Within r2SCAN, chromium in an interstitial position in silicon carbodiimide nitride in Aea2, orthorhombic (remark: a lower state may be missing) is found to have a local moment on the Cr atom (charge -3, in its PAW sphere) of 2.31 μB and a local moment on the Cr atom (charge -4, in its PAW sphere) of 1.92 μB.